Mn5Fe5Si6 [Amm2] was studied in r2SCAN, where its first-stage gravimetric S uptake capacity equals 22.2 %. orthorhombic Pd₆Sn₂Ge [Pnma] was studied in r2SCAN, where its first-stage gravimetric S uptake capacity equals 13.5 %. CuFeSe2 [I-42d] was studied in r2SCAN, where its first-stage gravimetric S uptake capacity equals 23.1 %. Within r2SCAN, NiPdGe [P-62m] is found to have a first-stage gravimetric S uptake capacity of 13.5 %. Within r2SCAN, FeNiP [P-62m] is found to have a first-stage gravimetric S uptake capacity of 11.0 %. Ni2SbTe [P-6m2] was studied in r2SCAN, where its first-stage gravimetric S uptake capacity equals 2.9 %.